DFT results

[HSE06-D3//r²SCAN+rVV10] HfCp(NMe2)3 adsorbed on Ge(100)-(2×1), with one H on each dimer atom, coverage 0.78 per nm², intact (remark: not checked against measurements): ΔE_ads (negative means binding) = -0.87 eV